{"compound": "RbHg2InSe4", "space_group": "I222", "method": "vdW-DF3-opt2", "directionally averaged hole effective mass (harmonic mean) [m_0]": 1.328}
{"compound": "Ta2Co3Cu", "space_group": "R-3m", "method": "PBEsol", "remark": "without LO-TO splitting", "highest-frequency Γ mode without LO–TO splitting [cm⁻¹]": 397}
{"compound": "Mo6SnPt", "space_group": "Pm-3", "method": "r²SCAN-L", "excess enthalpy over a mechanical mixture of Pm-3n Mo3Sn and Pm-3n Mo3Pt [meV per atom]": -7.655}
{"compound": "TaMo5", "space_group": "P4/mmm", "method": "PET-MAD-S 1.6 (machine-learned potential)", "V/N [Å^3/atom]": 16.1}
{"compound": "Ca3PtAl3Sn2", "space_group": "P-62m, No. 189", "method": "PBEsol", "ΔHf [eV/atom]": -0.70}
{"compound": "ZrHfAlC", "space_group": "P-3m1, No. 164", "method": "LDA", "V/N [Å^3/atom]": 16.3}
{"compound": "CsRbLi4I6", "space_group": "C2/m, No. 12", "method": "r²SCAN", "remark": "without LO-TO splitting", "highest-frequency Γ mode without LO–TO splitting [cm⁻¹]": 297}
{"compound": "Ba2HfS2Se2", "space_group": "I4/mmm, No. 139", "method": "r²SCAN", "minimum optical phonon frequency ω_min at the Γ point (imaginary modes negative) [cm⁻¹]": 60.41, "isotropic average of the lattice thermal conductivity tensor at 300 K [W m⁻¹ K⁻¹]": 2.191, "basal-plane (⊥ c) lattice thermal conductivity at T = 300 K [W m⁻¹ K⁻¹]": 2.546, "c-axis κ_lat at 300 K [W m⁻¹ K⁻¹]": 1.481, "mean κ_lat of the monoisotopic crystal at T = 300 K [W m⁻¹ K⁻¹]": 2.205}
{"compound": "ScNbMoGa", "space_group": "P4mm", "system": "+0.5% biaxial strain in the (110) plane", "method": "r²SCAN", "lattice strain Δd/d0 of the (110) planes [%]": -0.437}
{"compound": "CdTl4P4S", "space_group": "R3m, No. 160", "system": "pressure: 0.5 GPa", "method": "LDA", "V/N [Å^3/atom]": 26.1}
{"compound": "TiV3", "space_group": "Fm-3m, No. 225", "method": "PBEsol", "calculated electronic band gap [eV]": 0.00}
{"compound": "V3PtN", "space_group": "Pm-3m", "method": "HSE12s", "electronic density of states near the Fermi level (within about 0.2 eV) [states/eV per atom]": 0.753, "C11 [GPa]": 110.5, "C12 [GPa]": 326.0, "C44 [GPa]": 73.38}